Simulation summary

With HSE, we obtain for orthorhombic SrLuCuTe₃ (No. 62) an E_form of -1.38 eV atom⁻¹. With GGA-PBE, we obtain for KCuZrS3 (Cmcm) an E_form of -1.29 eV atom⁻¹. With GGA-PBE, we obtain for Rb2Li3AlS4 (C222) an E_form of -1.36 eV atom⁻¹. When KClO3 (monoclinic, P21/m) is measured, the formation enthalpy is -93.5 kcal/mol (298 K). Calculations on KClO3 (P63mc) with GGA-PBE yield an E_form of -0.70 eV atom⁻¹. With GGA-PBE, we obtain for cubic Y₃URu₄ (No. 217) an E_form of -0.29 eV atom⁻¹. With GGA-PBEsol, we obtain for trigonal CsAu₃Se₂ (No. 164) an E_form of -0.40 eV atom⁻¹. With r²SCAN, we obtain for rhombohedral FeVO₃ (No. 161) an E_form of -2.17 eV atom⁻¹. With r²SCAN, we obtain for half-Heusler LiMgBi (F-43m) an E_form of -0.54 eV atom⁻¹. Calculations on rhombohedral MnFeCo₃ (No. 160) with r²SCAN yield an E_form of -0.14 eV atom⁻¹. Calculations on Li7N2Cl (Cmmm) with r2SCANh yield an E_form of -0.76 eV atom⁻¹. With r2SCAN+rVV10, we obtain for orthorhombic Mg₃MnO₄ (No. 31) an E_form of -2.63 eV atom⁻¹. With r²SCAN, we obtain for Y3InC (Pm-3m) an E_form of -0.69 eV atom⁻¹. Calculations on trigonal RbCr₂MoO₈ (No. 156) with r²SCAN yield an E_form of -2.15 eV atom⁻¹. Calculations on tetragonal ordered Na₀.₂₅Li₀.₇₅MnF₅ (No. 88) with r2SCAN+rVV10 yield an E_form of -2.81 eV atom⁻¹. Calculations on LaMoO4 (P-1) with r²SCAN yield an E_form of -2.85 eV atom⁻¹. With GGA-PBE, we obtain for cubic Ti₂CoBe (No. 225) an E_form of -0.21 eV atom⁻¹.